TPSS predicts that the BiKO2 (100) surface (space group C2/c, No. 15) (12.8 Å slab) (remark: doubtful: it includes the strain energy of another functional's geometry) has a surface energy σ of 0.40 J m⁻².